First-principles data

Cl2 on NH2/H-terminated Si(100)-(2×1), one of each per dimer, with the NH2 groups all on one side of the dimer row, coverage 0.85 per nm², reacted: split into Cl (on Si) and Cl (unbound), 1 Cl-Cl bond opened | rev-vdW-DF2//r2SCAN+rVV10 (remark: not checked against measurements; other products may be lower) | reactive adsorption energy from the gas (negative if exothermic) -3.61 eV
Ir(C5H7O2)3 adsorbed on Si-modified Ir(111) (7.4 Si adatoms per nm²), 1.61 nm² cell, acac: acetylacetonate | optB88-vdW//rev-vdW-DF2 (remark: the same calculation in rev-vdW-DF2 missed its lab check on clean surfaces) | adsorption energy (negative if bound) -2.31 eV | change in adsorption energy from the clean surface (positive if weaker) -0.09 eV
HF/a-HfO2 (coverage 7.5 nm⁻², clean starting surface), removal of one surface atom as H2O(g), in-plane supercell area: 1.20 nm2 | HSE06//r2SCAN+rVV10 (remark: not checked against measurements; a rebuilt layer, which a real surface needn't reach; an upper bound; one patch of a glass that a learned potential made) | removal energy (at the easiest site found, with any ligands taken from the surface) 1.07 eV
amorphous Al2O3, reaction Al-O + NH3 → Al-NH2 + H-O of one molecule with one Al-O bond, at one 1.88 Å bond picked for a low transition state, with the attacked Al bonded to 5 O, and the leaving O to 3 Al at angles of 94° and 131° to the bond | r2SCAN on r2SCAN+rVV10 geometries (remark: barely checked against measurements; a learned potential made the glass; other bonds change too; probably about 0.2 eV too low, to judge by coupled cluster on molecules; the search is unsure in glasses with a metal; the attacked bond doesn't fully break) | transition-state energy (relative to the free gas and the empty glass) 0.67 eV